Simulation summary

r²SCAN+rVV10 gives Zr2AlC MAX phase a density of states within about 0.2 eV of the Fermi energy of 0.305 states/eV per atom.
LDA (VWN) predicts that chromium nitride in I4/mmm has a density of states within about 0.2 eV of the Fermi energy of 0.614 states/eV per atom and a ⟨v_F⟩ of 3.251 10⁵ m/s.